First-principles data

MoTeSe, sheet by PET-OMat-S (machine-learned potential) (remark: doubtful: the cell and its end members may not have kept one structure) -> alloy formation energy referenced to the corresponding MoTe2 and MoSe2 sheets 10.22 meV per atom
TiAl2 [I4_1/amd], (001)-oriented surface, 18.2 Å thin film by vdW-DF-cx (remark: doubtful: it includes the strain energy of another functional's geometry) -> γ_surf 1.96 J m⁻²
HfZr2CN2 [Imm2], (010) surface, 9.1 Å film by DFT-PBEsol -> density of electronic states g(E) within roughly 0.2 eV on either side of the Fermi level 0.219 states/eV per atom
NbP [I41md], (110) surface, 3.5 Å film by DFT-PBEsol -> workfunction 4.35 eV
chalcopyrite CuInS2 [I-42d], (110) surface, 5.8 Å film by DFT-PBE -> CBM depth below vacuum 4.26 eV; vs expt.: CuInS2 (chalcopyrite, I-42d): electron affinity = 4.04 eV
TiSn2S2Se4 [P3m1] by PET-OMat-S+D3(BJ) (machine-learned potential) -> G_VRH 21.25 GPa, VRH-averaged elastic modulus E 53.46 GPa, elastic stiffness c11 109.4 GPa, elastic stiffness c12 29.00 GPa, elastic stiffness c13 16.25 GPa, elastic stiffness c33 37.52 GPa
ordered PdGe0.5Si0.5 [Pmc2_1], (010)-oriented surface, 18.8 Å thin film by optB86b-vdW -> calculated E_gap 0.00 eV
ordered In0.5Ga0.5Se [P3m1], sheet, 3-layer by HSE06+D3(BJ) (remark: doubtful) -> CBM depth below vacuum 4.16 eV